[SCAN0] zincblende magnesium selenide, +2.4% shear strain between [001] and [110]: calculated direct gap Eg,dir = 4.573 eV; vs lab value: unstrained MgSe (zincblende, F-43m): band gap = 4.0 eV
[DFT-r2SCAN] ZrHfB2 (Amm2): crystal density = 9.134 g cm⁻³, average distance from each atom to its closest neighbor = 2.217 Å, a-axis lattice constant = 3.238 Å, b-axis length = 3.535 Å, lattice parameter c = 9.256 Å, mean bond length between the B site and its 9 nearest neighbours = 2.424 Å
[r2SCAN-L] AlCoIrTi (F-43m): DOS within ~0.2 eV of EF = 0.306 states/eV per atom, mean Fermi speed = 4.009 10⁵ m/s, spin polarization around the Fermi energy = 99.92 %, maximum local spin moment = 1.102 μB
[DFT (LDA)] Y2CBr2 (R-3m): E_form = -1.58 eV per atom
[r2SCAN+D3(BJ)-ATM] PdTl2O2 (Cmc2_1) (remark: doubtful: the gap is so narrow that the bands may be inverted): electron effective mass = 0.42 mₑ
[DFT-r2SCAN] Ag2Pd (P-3m1) (remark: doubtful): mean Fermi speed = 8.354 10⁵ m/s
[PET-OMAD-S (machine-learned potential)] Al2NP (P3m1), -1% biaxial strain in the (0001) plane: energy relative to the unstrained structure = 1.846 meV per atom, mean in-plane normal stress in the tension-positive convention = -2.001 GPa
[DFT-r2SCAN] AlPdCaSi2 (I-4m2) (remark: without LO-TO splitting): top zone-centre optical mode = 441 cm⁻¹
[TM] Ta3HfP2 (I4mm) (remark: doubtful: it includes the strain energy of another functional's geometry): E_form = -0.72 eV per atom
[DFT-PBEsol] InCuSnS3 (P21/m): electron effective mass = 0.74 mₑ
[DFT-HSE06] Pb2SSe2Te (P3m1) (remark: doubtful: it includes the strain energy of another functional's geometry): E_form = -0.07 eV per atom
[DFT-HSE06] Zr3Hf (Pmm2) (remark: doubtful): mean Fermi speed = 4.895 10⁵ m/s
[BLYP] VW3CN3 (P3m1) (remark: doubtful: it includes the strain energy of another functional's geometry): E_form = -0.40 eV per atom
[HSE12s] TiVMoTe6 (Cm): calculated electronic band gap = 0.00 eV
[PET-OMat-S (machine-learned potential)] Ca2Pb (Fm-3m): lowest optical phonon frequency at Γ (imaginary shown as negative) = 120.2 cm⁻¹, average lattice thermal conductivity at 300 K = 2.774 W m⁻¹ K⁻¹, directionally averaged lattice thermal conductivity at 300 K without isotope scattering = 2.796 W m⁻¹ K⁻¹
[DFT-r2SCAN] Ta2AgLiO6 (R3) (remark: without LO-TO splitting): top zone-centre optical mode = 921 cm⁻¹